Simulation summary

PET-OMat-S (machine-learned potential) predicts that Au2In (P63/mmc) has a mean atomic volume of 19.8 Å³/atom.